Within r2SCAN, ThCo$_{3}$ (R$\bar{3}$m, no. 166) is found to have a mean Bader charge (Th) of 1.30 e and a mean Bader charge (Co) of -0.43 e.
Within r2SCAN, ordered PdSe$_{0.5}$S$_{0.5}$ (P$\bar{4}$m2, no. 115) is found to have a shear modulus of 17.0 GPa, a Young's modulus of 48.3 GPa, a Poisson ratio of 0.42, a density of 6.62 g/cm³, a hydrostatic bulk modulus of 91.1 GPa and a universal anisotropy index of 4.8.